| crystal | system | functional | force pulling the SiCl back (at 11.27 fs) [eV/Å] | force pulling the SiCl back (at 21.69 fs) [eV/Å] | force pulling the SiCl back (at 37.35 fs) [eV/Å] | force pulling the SiCl back (at 54.16 fs) [eV/Å] | force pulling the SiCl back (at 71.31 fs) [eV/Å] | force pulling the SiCl back (at 92.53 fs) [eV/Å] |
|---|---|---|---|---|---|---|---|---|
| Si(111) surface with every top-layer atom capped by a single Cl | recoil ejection of SiCl from the surface, kick 25° from the outward normal at a random open azimuth to the group SiCl as a whole, which has 3 Si-Si bonds to the surface and whose Si lies 2.06 Å below the highest atom, 1.15 nm² cell at 0 K, one trajectory after a recoil of 9.819 eV | r2SCAN molecular dynamics | 3.17 | 4.06 | 2.41 | 1.13 | 0.68 | 0.94 |